Computed values

| compound | space group | system | theory | remark | result | lab value |
|---|---|---|---|---|---|---|
| tetragonal BaTiO3 | - | - | mBEEF | - | energy at which optical absorption first reaches 10 per micrometre 3.385 eV; spectral reflectance at 589 nm 17.92 %; refractive index at a wavelength of 589 nm 2.468; extinction coefficient κ (λ = 589 nm) 0.000; refractive index at a wavelength of 193 nm 1.917; extinction coefficient κ (λ = 193 nm) 0.804 | refractive index 2.3 (tetragonal, mean index) |
| MgSnO3 | Cmcm | - | GW (G0W0@r2SCAN) | - | energy at which optical absorption first reaches 10 per micrometre 5.398 eV; spectral reflectance at 589 nm 9.053 %; refractive index at a wavelength of 589 nm 1.861; extinction coefficient κ (λ = 589 nm) 0.000; refractive index at a wavelength of 193 nm 2.107; extinction coefficient κ (λ = 193 nm) 0.279 | - |
| monoclinic AuO | C2/m, monoclinic | - | TASK | - | energy at which optical absorption first reaches 10 per micrometre 0.829 eV; spectral reflectance at 589 nm 35.75 %; refractive index at a wavelength of 589 nm 3.475; extinction coefficient κ (λ = 589 nm) 1.268; refractive index at a wavelength of 193 nm 1.929; extinction coefficient κ (λ = 193 nm) 1.380 | - |
| tetragonal BaMg2Sb2 | I4/mmm, tetragonal | - | r2SCAN meta-GGA | - | energy at which optical absorption first reaches 10 per micrometre 1.990 eV; spectral reflectance at 589 nm 41.44 %; refractive index at a wavelength of 589 nm 4.438; extinction coefficient κ (λ = 589 nm) 0.862; refractive index at a wavelength of 193 nm 0.806; extinction coefficient κ (λ = 193 nm) 2.082 | - |
| ScGaInAlN4 | Pm | 1 + 1 superlattice | HSE06 hybrid DFT | doubtful: the cells may differ in a second way, such as a distortion that only some of them made, so their differences needn't come from the stated change | energy at which optical absorption first reaches 10 per micrometre 4.140 eV | - |
| RbKO2 | Aem2 | 1 + 1 superlattice | r2SCAN meta-GGA | - | energy at which optical absorption first reaches 10 per micrometre 3.664 eV; spectral reflectance at 589 nm 6.528 %; refractive index at a wavelength of 589 nm 1.686; extinction coefficient κ (λ = 589 nm) 0.000; refractive index at a wavelength of 193 nm 1.844; extinction coefficient κ (λ = 193 nm) 0.241 | - |
| trigonal Pb2H2O2ClBr | P3m1, trigonal | - | HSE06 hybrid DFT | - | energy at which optical absorption first reaches 10 per micrometre 4.553 eV; spectral reflectance at 589 nm 13.01 %; refractive index at a wavelength of 589 nm 2.128; extinction coefficient κ (λ = 589 nm) 0.000; refractive index at a wavelength of 193 nm 2.341; extinction coefficient κ (λ = 193 nm) 1.482 | - |
| rhombohedral ZnSiO3 | R3c, rhombohedral | - | PBEsol+D3 | - | energy at which optical absorption first reaches 10 per micrometre 5.387 eV; spectral reflectance at 589 nm 11.47 %; refractive index at a wavelength of 589 nm 2.024; extinction coefficient κ (λ = 589 nm) 0.000; refractive index at a wavelength of 193 nm 2.388; extinction coefficient κ (λ = 193 nm) 0.286 | ZnSiO3 (amorphous): refractive index 1.65 (at 589 nm) |
| trigonal Mg2ZnAs2 | P3m1, trigonal | - | DFT (PBEsol) | - | energy at which optical absorption first reaches 10 per micrometre 1.767 eV; spectral reflectance at 589 nm 44.14 %; refractive index at a wavelength of 589 nm 4.714; extinction coefficient κ (λ = 589 nm) 1.052; refractive index at a wavelength of 193 nm 0.892; extinction coefficient κ (λ = 193 nm) 2.464 | - |
| orthorhombic ordered Sn0.5Ge0.5O2 | Cmmm, orthorhombic | - | HSE06 hybrid DFT | - | energy at which optical absorption first reaches 10 per micrometre 5.292 eV; spectral reflectance at 589 nm 9.604 %; refractive index at a wavelength of 589 nm 1.898; extinction coefficient κ (λ = 589 nm) 0.000; refractive index at a wavelength of 193 nm 2.094; extinction coefficient κ (λ = 193 nm) 0.235 | - |
| cubic MgVIrZn | F-43m, cubic | - | SG4 | - | energy at which optical absorption first reaches 10 per micrometre 0.716 eV; spectral reflectance at 589 nm 58.34 %; refractive index at a wavelength of 589 nm 2.775; extinction coefficient κ (λ = 589 nm) 3.521; refractive index at a wavelength of 193 nm 1.310; extinction coefficient κ (λ = 193 nm) 1.909 | - |
| tetragonal Ga2Se2S | I41md, tetragonal | - | r2SCAN meta-GGA | - | energy at which optical absorption first reaches 10 per micrometre 3.424 eV; spectral reflectance at 589 nm 19.63 %; refractive index at a wavelength of 589 nm 2.591; extinction coefficient κ (λ = 589 nm) 0.001; refractive index at a wavelength of 193 nm 2.196; extinction coefficient κ (λ = 193 nm) 1.980 | - |